Relaxed structures from a DFT study of a Si dangling bond (backed by three Si, a centre of the Pb family) near the interface of SiO2 on Si0.75Ge0.25(110) strained to Si

They can include metastable forms and reference structures, such as a clean host or a free molecule. Learned potentials proposed many of the starting structures, and made any amorphous part.

A reaction's end (Ge24H8O73Si128), relaxed in r2SCAN:
233
Lattice="10.8886 0 0 0 11.5491 0 -0.1192 0.8476 31.2664" pbc="T T T"
Si 1.49 0.364 0.628
Si 1.453 4.138 0.576
Si 7.971 6.131 0.637
Si 7.953 2.207 0.669
Si 2.842 6.056 0.681
Si 1.463 7.931 0.652
Si 2.716 9.919 0.725
Si 2.864 2.275 0.802
Si 6.7 4.181 0.846
Si 6.682 8.063 0.847
Si 8.021 9.984 0.796
Si 6.622 0.306 0.933
Si -0.002 0.334 2.514
Si 9.5 2.24 2.485
Si -0.005 4.168 2.489
Si 9.479 6.07 2.481
Ge 0 7.992 2.565
Si 9.512 9.963 2.604
Si 4.014 6.068 2.713
Si 3.977 9.936 2.713
Si 5.333 0.279 2.844
Si 4.035 2.214 2.803
Ge 5.4 4.152 2.812
Ge 5.373 8.02 2.801
Si 8.149 2.222 4.482
Si 1.273 4.192 4.509
Si 8.181 6.076 4.505
Si 1.226 0.297 4.553
Si 2.655 6.077 4.607
Si 1.282 7.974 4.61
Ge 8.172 9.931 4.602
Si 6.776 0.318 4.66
Ge 2.598 2.229 4.657
Si 6.843 4.157 4.668
Si 6.806 7.976 4.677
Ge 2.63 9.929 4.651
Si 10.836 0.267 6.517
Ge 9.454 2.193 6.493
Ge 10.852 4.175 6.509
Si 4.065 6.068 6.51
Si 9.48 6.112 6.475
Si 5.441 0.28 6.589
Ge 4.06 2.231 6.603
Si 5.453 4.168 6.562
Si 5.418 7.996 6.578
Si 10.849 8.001 6.554
Si 4.065 9.921 6.577
Si 9.498 9.91 6.582
Ge 8.107 6.079 8.432
Ge 1.328 0.284 8.479
Si 6.776 0.282 8.511
Si 2.684 2.238 8.542
Si 8.109 2.207 8.477
Si 1.319 4.125 8.491
Si 6.757 4.12 8.499
Ge 2.702 6.067 8.479
Si 1.321 8.012 8.483
Si 6.733 8.023 8.531
Si 2.72 9.891 8.512
Si 8.131 9.915 8.501
Si 10.837 0.282 10.444
Si 9.472 2.199 10.401
Si -0.029 4.098 10.419
Si 4.06 6.096 10.435
Ge 9.526 6.073 10.408
Si 0 8.029 10.437
Si 9.498 9.911 10.417
Si 3.995 2.213 10.475
Ge 5.4 4.136 10.465
Si 5.413 7.998 10.483
Si 4.018 9.874 10.479
Ge 5.388 11.826 10.461
Si 8.116 2.197 12.328
Si 2.662 2.193 12.403
Si 1.302 4.108 12.36
Si 6.765 4.1 12.419
Ge 2.66 6.07 12.357
Ge 8.118 6.059 12.394
Si 1.291 8.025 12.413
Si 6.728 7.998 12.439
Si 2.69 9.905 12.426
Ge 8.146 9.904 12.389
Si 1.327 11.812 12.365
Si 6.759 11.84 12.414
Si 4.039 2.171 14.313
Ge 9.503 2.217 14.258
Si 5.408 4.072 14.337
Si -0.01 4.152 14.304
Ge 4.083 6.066 14.335
Si 9.512 6.063 14.32
Si 5.402 11.825 14.334
Si -0.046 7.981 14.36
Si 5.408 8.033 14.396
Si 4.014 9.92 14.397
Si 9.47 9.866 14.376
Ge -0.001 11.782 14.354
Si 1.438 4.092 16.161
Ge 8.059 6.048 16.21
Si 2.761 2.162 16.271
Ge 8.183 2.188 16.275
Si 6.72 4.086 16.274
Si 2.709 6.028 16.266
Si 8.062 9.904 16.261
Si 1.336 11.843 16.343
Si 6.738 11.822 16.266
Ge 1.291 7.966 16.367
Si 6.675 8.015 16.387
Si 2.694 9.918 16.386
Si 0.171 4.181 18.078
Si 9.498 5.925 18.067
Si 4.095 2.17 18.226
Si 9.647 2.312 18.184
Si 5.42 4.102 18.243
Si 4.011 5.983 18.204
Si 9.399 9.954 18.166
Si 5.437 11.787 18.226
Si 10.649 7.958 18.253
Si -0.051 11.799 18.268
Si 5.271 7.935 18.359
Si 3.985 9.964 18.391
H 3.169 2.16 19.399
O 8.599 2.736 19.387
O 8.588 5.488 19.379
O 1.03 4.321 19.496
O 6.424 11.72 19.547
O 6.363 4.103 19.604
O 3.074 5.991 19.559
O 8.511 10.08 19.554
O 0.836 11.568 19.637
O 6.097 7.651 19.779
O 3.108 10.257 19.771
Si 7.942 4.111 19.946
Si 1.894 5.329 20.434
Si 0.254 7.906 20.535
Si 7.418 10.838 20.465
Si 1.751 10.629 20.593
O 0.984 6.53 21.019
O 1.054 9.234 21.01
H 9.816 7.94 21.18
Si 6.109 8.158 21.309
O 6.641 9.687 21.298
O 8.243 4.091 21.507
O 8.097 11.864 21.512
O 2.505 4.509 21.671
O 4.63 8.179 21.986
O 1.94 11.436 21.968
O 6.992 7.168 22.264
O 3.073 2.083 22.563
O 4.951 3.95 22.575
Si 3.352 3.666 22.728
Si 7.7 0.799 23.004
O 6.613 1.985 22.997
Si 8.717 4.56 22.956
O 9.188 6.116 23.013
Si 2.079 0.96 23.166
O 9.958 3.671 23.453
Si 8.104 7.241 23.459
Si 6.081 3.379 23.601
Si 4.453 8.296 23.594
O 8.433 8.834 23.596
O 0.705 1.656 23.674
O 6.993 11.12 23.749
O 9.025 1.227 23.8
O 7.363 4.342 23.844
O 3.233 9.266 23.97
Si 10.199 2.253 24.2
O 4.078 6.823 24.184
O 5.846 8.855 24.229
O 2.925 4.014 24.262
Si 7.248 9.669 24.366
O 2.714 11.767 24.463
H 0.385 9.207 24.811
O 0.813 10.066 24.818
O 5.33 3.214 25.037
O 7.816 6.845 25.027
Si 2.413 10.252 24.962
Si 3.887 3.753 25.549
Si 3.577 6.639 25.719
O 10.095 2.527 25.804
O 1.975 6.897 25.856
O 7.681 9.902 25.907
O 10.269 7.185 26.1
O 9.061 4.893 26.332
O 3.996 5.188 26.293
Si 8.797 6.49 26.271
H 6.665 12.204 26.429
O 3.25 2.658 26.53
O 4.354 7.769 26.55
O 2.893 9.997 26.494
Si 0.774 7.062 26.925
Si 6.807 10.834 26.922
Si 9.434 3.447 26.961
O 5.378 10.129 27.034
Si 4.096 9.206 27.232
O 8.098 2.812 27.638
O 8.125 7.062 27.624
O 1.357 1.356 27.819
O 1.014 8.363 27.842
Si 2.618 2.346 27.969
O 0.762 5.838 27.953
O 10.44 3.603 28.225
O 7.491 10.85 28.386
O 9.855 12.05 28.558
O 2.136 3.724 28.673
O 9.698 9.446 28.727
Si 0.733 4.509 28.843
O 3.867 8.836 28.797
O 3.696 1.614 28.927
Si 7.457 3.379 29.017
O 7.471 4.979 28.967
Si 7.448 6.578 29.002
Si 0.38 9.214 29.045
Si 0.526 12.157 28.979
O 5.909 2.94 29.106
O 5.92 7.117 29.09
O 1.12 10.655 29.131
Si 8.925 10.823 29.082
H 4.723 11.153 29.082
H 5.299 10.935 29.478
Si 4.753 7.96 29.838
Si 4.759 2.231 29.979
O 8.293 2.896 30.334
O 8.321 7.056 30.297
O 0.638 1.362 30.411
O 0.499 4.868 30.404
O 0.521 8.53 30.501
O 3.751 6.97 30.643
O 8.796 10.937 30.683
O 5.44 1.123 30.929
O 3.933 3.257 30.918
O 5.483 8.976 30.862
H 3.549 10.77 30.863
H 5.617 5.068 30.989

A reaction's end (Ge24H8O73Si128), relaxed in HSE06:
233
Lattice="10.8886 0 0 0 11.5491 0 -0.1192 0.8476 31.2664" pbc="T T T"
Si 1.47 4.137 0.584
Si 7.977 6.134 0.648
Si 1.506 0.362 0.655
Si 7.963 2.214 0.692
Si 2.854 6.06 0.692
Si 1.475 7.933 0.67
Si 2.878 2.273 0.821
Si 2.728 9.919 0.752
Si 8.024 9.989 0.808
Si 6.63 0.312 0.947
Si 6.71 4.184 0.866
Si 6.69 8.066 0.857
Si 0.006 0.336 2.529
Si 9.512 2.243 2.501
Si 0.005 4.172 2.494
Si 9.487 6.07 2.49
Ge 0.008 7.993 2.579
Si 9.523 9.966 2.61
Si 4.022 6.07 2.725
Si 3.988 9.939 2.734
Si 4.049 2.217 2.817
Ge 5.412 4.157 2.831
Ge 5.382 8.021 2.814
Si 5.342 0.282 2.857
Si 8.159 2.224 4.491
Si 1.282 4.198 4.512
Si 8.195 6.079 4.513
Si 1.233 0.298 4.563
Si 2.664 6.08 4.616
Si 1.293 7.976 4.622
Ge 8.183 9.933 4.608
Si 6.788 0.321 4.668
Ge 2.604 2.233 4.666
Si 6.859 4.161 4.682
Si 6.819 7.976 4.687
Ge 2.64 9.932 4.668
Si 10.846 0.268 6.524
Ge 9.464 2.195 6.499
Ge -0.026 4.179 6.512
Si 4.079 6.07 6.512
Si 9.492 6.117 6.478
Si 5.454 0.282 6.595
Ge 4.073 2.234 6.607
Si 5.466 4.172 6.569
Si 5.43 7.998 6.584
Si 10.859 8.005 6.561
Si 4.081 9.923 6.587
Si 9.509 9.912 6.588
Ge 8.118 6.084 8.432
Ge 1.343 0.286 8.482
Si 6.789 0.285 8.513
Si 2.696 2.242 8.544
Si 8.119 2.21 8.481
Si 1.332 4.128 8.493
Si 6.77 4.122 8.502
Ge 2.714 6.071 8.479
Si 1.334 8.017 8.484
Si 6.744 8.028 8.534
Si 2.735 9.892 8.516
Si 8.142 9.918 8.503
Si -0.04 0.285 10.443
Si 9.485 2.202 10.399
Si -0.016 4.099 10.417
Si 4.074 6.103 10.434
Ge 9.542 6.078 10.404
Si 0.015 8.037 10.435
Si 9.51 9.915 10.415
Si 4.006 2.217 10.475
Ge 5.411 4.139 10.465
Si 5.426 8.002 10.485
Si 4.031 9.874 10.48
Ge 5.399 11.829 10.46
Si 8.129 2.201 12.322
Si 2.672 2.196 12.398
Si 1.315 4.11 12.354
Si 6.78 4.102 12.414
Ge 2.67 6.076 12.353
Ge 8.132 6.063 12.389
Si 1.303 8.033 12.408
Si 6.74 8.002 12.437
Si 2.703 9.909 12.423
Ge 8.159 9.908 12.386
Si 1.341 11.813 12.358
Si 6.773 11.845 12.411
Ge 9.52 2.221 14.247
Si 4.053 2.174 14.3
Si 5.419 4.074 14.324
Si 0.007 4.158 14.296
Ge 4.098 6.072 14.329
Si 9.53 6.069 14.31
Ge 0.014 11.783 14.345
Si 5.414 11.829 14.326
Si -0.031 7.986 14.353
Si 5.422 8.041 14.392
Si 4.028 9.925 14.39
Si 9.482 9.868 14.373
Si 1.458 4.096 16.147
Ge 8.069 6.056 16.193
Si 2.779 2.166 16.256
Ge 8.197 2.192 16.262
Si 6.737 4.088 16.252
Si 2.724 6.033 16.26
Si 8.073 9.909 16.253
Si 1.356 11.849 16.329
Si 6.751 11.826 16.254
Ge 1.303 7.971 16.36
Si 6.685 8.022 16.384
Si 2.708 9.923 16.374
Si 9.512 5.928 18.047
Si 0.189 4.189 18.06
Si 4.117 2.175 18.203
Si 9.669 2.32 18.165
Si 5.444 4.101 18.217
Si 4.033 5.979 18.194
Si 10.652 7.965 18.239
Si 9.411 9.967 18.156
Si -0.032 11.807 18.249
Si 5.451 11.789 18.212
Si 5.277 7.941 18.355
Si 3.994 9.973 18.379
H 3.194 2.171 19.376
O 8.633 2.738 19.375
O 8.607 5.484 19.355
O 1.043 4.331 19.476
O 8.533 10.109 19.545
O 6.429 11.715 19.533
O 6.391 4.094 19.571
O 3.107 5.963 19.55
O 0.851 11.582 19.618
O 6.095 7.663 19.777
O 3.119 10.279 19.754
Si 7.965 4.109 19.924
Si 1.911 5.328 20.417
Si 0.273 7.912 20.515
Si 7.429 10.848 20.454
Si 1.761 10.643 20.573
O 1.016 6.543 20.987
O 1.071 9.242 20.975
H 9.846 7.94 21.179
Si 6.124 8.167 21.307
O 6.664 9.69 21.282
O 8.256 4.096 21.485
O 8.09 11.877 21.507
O 2.498 4.508 21.665
O 4.651 8.194 21.99
O 1.927 11.439 21.957
O 7.004 7.181 22.262
O 3.045 2.084 22.552
O 4.937 3.93 22.562
Si 3.339 3.66 22.72
Si 8.708 4.56 22.94
Si 7.696 0.797 23.003
O 6.608 1.979 23.005
O 9.185 6.112 23.006
Si 2.058 0.959 23.158
O 9.937 3.665 23.451
Si 8.111 7.24 23.462
Si 6.071 3.377 23.59
Si 4.471 8.307 23.595
O 8.446 8.83 23.602
O 0.686 1.651 23.67
O 6.997 11.111 23.739
O 9.015 1.224 23.805
O 7.346 4.35 23.81
O 3.265 9.292 23.967
Si 10.185 2.252 24.201
O 4.071 6.843 24.183
O 5.868 8.846 24.232
O 2.924 4.012 24.253
Si 7.263 9.668 24.366
O 2.7 11.775 24.455
H 0.433 9.177 24.784
O 0.839 10.042 24.826
O 5.327 3.225 25.028
O 7.837 6.843 25.03
Si 2.433 10.259 24.961
Si 3.885 3.76 25.539
Si 3.576 6.652 25.717
O 10.086 2.53 25.803
O 1.978 6.913 25.866
O 7.695 9.914 25.9
O 10.277 7.171 26.124
O 9.055 4.89 26.343
O 3.993 5.197 26.275
Si 8.803 6.486 26.283
H 6.666 12.206 26.42
O 3.253 2.669 26.526
O 4.361 7.771 26.55
O 2.927 10.009 26.489
Si 0.784 7.068 26.943
Si 6.825 10.84 26.919
Si 9.445 3.452 26.97
O 5.406 10.122 27.049
Si 4.119 9.208 27.234
O 8.126 7.057 27.632
O 8.122 2.816 27.669
O 1.386 1.355 27.847
O 1.014 8.369 27.858
Si 2.641 2.353 27.972
O 0.798 5.847 27.97
O 10.468 3.619 28.214
O 7.524 10.871 28.372
O 9.886 12.054 28.584
O 2.157 3.728 28.674
Si 0.759 4.513 28.847
O 3.892 8.834 28.797
O 9.713 9.458 28.756
O 3.735 1.634 28.918
Si 7.482 3.388 29.045
O 7.49 4.984 28.989
Si 7.458 6.579 29.017
Si 0.555 12.156 29.002
O 5.936 2.952 29.139
O 5.93 7.111 29.109
Si 0.393 9.22 29.065
Si 8.941 10.837 29.094
H 4.716 11.173 29.088
O 1.141 10.653 29.15
H 5.289 10.941 29.485
Si 4.767 7.963 29.847
Si 4.778 2.238 29.992
O 8.327 7.058 30.311
O 0.667 1.352 30.435
O 8.314 2.913 30.363
O 0.53 4.862 30.409
O 0.538 8.54 30.52
O 3.762 6.985 30.658
O 8.779 10.95 30.688
O 5.454 1.129 30.941
O 3.938 3.248 30.931
O 5.501 8.978 30.868
H 3.566 10.773 30.894
H 5.623 5.063 31.012

A reaction's end (Ge24H8O73Si128), relaxed in HSE06:
233
Lattice="10.8886 0 0 0 11.5491 0 -0.1192 0.8476 31.2664" pbc="T T T"
Si 1.468 4.135 0.586
Si 1.504 0.36 0.657
Si 7.961 2.212 0.694
Si 2.852 6.058 0.694
Si 7.975 6.133 0.65
Si 1.474 7.932 0.671
Si 2.876 2.272 0.823
Si 2.728 9.917 0.753
Si 8.022 9.988 0.81
Si 6.628 0.311 0.949
Si 6.708 4.183 0.867
Si 6.688 8.064 0.859
Si 0.004 0.335 2.531
Si 9.51 2.242 2.503
Si 0.003 4.17 2.496
Si 9.485 6.069 2.492
Ge 0.007 7.992 2.58
Si 9.521 9.965 2.612
Si 4.02 6.069 2.727
Si 3.986 9.938 2.735
Si 4.047 2.216 2.82
Ge 5.41 4.156 2.833
Ge 5.38 8.02 2.815
Si 5.34 0.281 2.858
Si 8.157 2.223 4.493
Si 1.28 4.197 4.514
Si 8.193 6.077 4.515
Si 1.231 0.297 4.564
Si 2.662 6.079 4.617
Si 1.291 7.974 4.623
Ge 8.182 9.932 4.61
Si 6.786 0.319 4.669
Ge 2.602 2.232 4.668
Si 6.857 4.16 4.684
Si 6.817 7.975 4.688
Ge 2.638 9.931 4.669
Si 10.844 0.266 6.526
Ge 9.463 2.193 6.501
Ge 10.861 4.178 6.514
Si 4.077 6.069 6.514
Si 9.49 6.116 6.48
Si 5.452 0.281 6.596
Ge 4.071 2.233 6.609
Si 5.464 4.17 6.57
Si 5.428 7.997 6.585
Si 10.857 8.003 6.562
Si 4.079 9.922 6.588
Si 9.507 9.911 6.589
Ge 8.116 6.082 8.434
Ge 1.34 0.285 8.483
Si 6.787 0.284 8.515
Si 2.694 2.241 8.546
Si 8.117 2.209 8.482
Si 1.33 4.126 8.495
Si 6.767 4.121 8.504
Ge 2.712 6.07 8.481
Si 1.332 8.016 8.486
Si 6.742 8.027 8.536
Si 2.733 9.891 8.518
Si 8.14 9.916 8.504
Si 10.846 0.284 10.444
Si 9.483 2.201 10.4
Si -0.018 4.098 10.418
Si 4.072 6.101 10.436
Ge 9.539 6.076 10.406
Si 0.012 8.035 10.437
Si 9.508 9.913 10.416
Si 4.003 2.215 10.476
Ge 5.409 4.138 10.467
Si 5.424 8.001 10.486
Si 4.029 9.873 10.482
Ge 5.397 11.827 10.462
Si 8.126 2.2 12.323
Si 2.669 2.195 12.4
Si 1.313 4.109 12.355
Si 6.777 4.101 12.416
Ge 2.668 6.075 12.355
Ge 8.129 6.061 12.39
Si 1.3 8.031 12.41
Si 6.738 8.001 12.439
Si 2.701 9.908 12.425
Ge 8.156 9.907 12.388
Si 1.339 11.812 12.36
Si 6.771 11.843 12.412
Ge 9.518 2.22 14.249
Si 4.05 2.173 14.302
Si 5.416 4.073 14.326
Si 0.004 4.157 14.298
Ge 4.096 6.07 14.33
Si 9.527 6.068 14.311
Ge 0.012 11.782 14.347
Si 5.412 11.828 14.328
Si -0.033 7.984 14.354
Si 5.42 8.04 14.393
Si 4.026 9.924 14.391
Si 9.48 9.866 14.374
Si 1.456 4.095 16.148
Ge 8.067 6.054 16.195
Si 2.777 2.165 16.258
Ge 8.195 2.191 16.264
Si 6.734 4.087 16.253
Si 2.721 6.032 16.261
Si 8.071 9.907 16.255
Si 1.353 11.847 16.331
Si 6.749 11.824 16.256
Ge 1.3 7.97 16.361
Si 6.683 8.021 16.385
Si 2.705 9.922 16.376
Si 9.51 5.927 18.048
Si 0.186 4.188 18.062
Si 4.114 2.173 18.205
Si 9.667 2.318 18.167
Si 5.441 4.1 18.218
Si 4.03 5.978 18.195
Si 10.65 7.964 18.24
Si 9.409 9.965 18.157
Si 5.448 11.787 18.214
Si -0.035 11.806 18.25
Si 5.275 7.939 18.358
Si 3.991 9.971 18.381
H 3.192 2.171 19.377
O 8.631 2.738 19.377
O 8.605 5.483 19.357
O 1.04 4.33 19.478
O 8.53 10.107 19.546
O 6.428 11.714 19.535
O 6.388 4.093 19.572
O 3.105 5.962 19.552
O 0.848 11.58 19.619
O 6.092 7.662 19.779
O 3.116 10.276 19.755
Si 7.962 4.109 19.925
Si 1.909 5.327 20.419
Si 0.271 7.91 20.517
Si 7.427 10.846 20.455
Si 1.758 10.641 20.575
O 1.015 6.541 20.99
O 1.067 9.241 20.977
H 9.844 7.937 21.18
Si 6.121 8.166 21.309
O 6.662 9.689 21.284
O 8.252 4.097 21.486
O 8.089 11.875 21.508
O 2.495 4.507 21.667
O 4.649 8.193 21.992
O 1.925 11.438 21.959
O 7.003 7.18 22.264
O 3.042 2.082 22.553
O 4.934 3.928 22.563
Si 3.337 3.659 22.722
Si 8.706 4.559 22.942
Si 7.694 0.795 23.003
O 6.607 1.978 23.004
O 9.182 6.111 23.008
Si 2.056 0.957 23.159
O 9.933 3.663 23.452
Si 8.109 7.239 23.464
Si 6.069 3.375 23.59
Si 4.468 8.306 23.598
O 8.444 8.83 23.605
O 0.683 1.649 23.671
O 6.993 11.11 23.739
O 9.013 1.22 23.807
O 7.343 4.349 23.812
O 3.264 9.291 23.97
Si 10.182 2.25 24.202
O 4.068 6.841 24.184
O 5.866 8.844 24.235
O 2.922 4.01 24.255
Si 7.26 9.667 24.367
O 2.698 11.773 24.456
H 0.43 9.177 24.799
O 0.837 10.041 24.827
O 5.326 3.221 25.029
O 7.835 6.842 25.032
Si 2.431 10.258 24.964
Si 3.884 3.757 25.54
Si 3.575 6.649 25.719
O 10.084 2.529 25.804
O 1.977 6.907 25.869
O 7.694 9.916 25.901
O 10.276 7.17 26.126
O 9.054 4.889 26.344
O 3.993 5.194 26.276
Si 8.801 6.485 26.284
H 6.658 12.206 26.426
O 3.252 2.667 26.528
O 2.925 10.007 26.491
O 4.358 7.769 26.552
Si 0.782 7.066 26.945
Si 6.821 10.84 26.921
Si 9.443 3.451 26.971
O 5.404 10.118 27.05
Si 4.117 9.205 27.237
O 8.125 7.056 27.634
O 8.12 2.816 27.67
O 1.385 1.355 27.849
O 1.013 8.369 27.858
Si 2.639 2.353 27.974
O 0.793 5.848 27.976
O 10.467 3.618 28.215
O 7.521 10.869 28.374
O 9.884 12.053 28.587
O 2.155 3.729 28.674
Si 0.756 4.512 28.849
O 3.89 8.831 28.799
O 9.711 9.457 28.757
O 3.733 1.634 28.92
Si 7.48 3.387 29.047
O 7.49 4.983 28.991
Si 7.457 6.578 29.019
Si 0.552 12.155 29.005
O 5.934 2.953 29.141
O 5.929 7.109 29.111
Si 0.391 9.219 29.066
Si 8.939 10.835 29.096
H 4.72 11.171 29.084
O 1.139 10.653 29.151
H 5.288 10.936 29.485
Si 4.766 7.961 29.849
Si 4.777 2.238 29.994
O 8.326 7.057 30.313
O 0.665 1.351 30.438
O 8.312 2.911 30.365
O 0.527 4.858 30.412
O 0.537 8.538 30.52
O 3.761 6.983 30.661
O 8.778 10.948 30.691
O 5.453 1.127 30.941
O 3.938 3.246 30.934
O 5.499 8.976 30.869
H 3.565 10.774 30.894
H 5.621 5.062 31.014
